CSi3 [C2/m] | DFT-LDA | density of states within about 0.2 eV of the Fermi level 0.127 states/eV per atom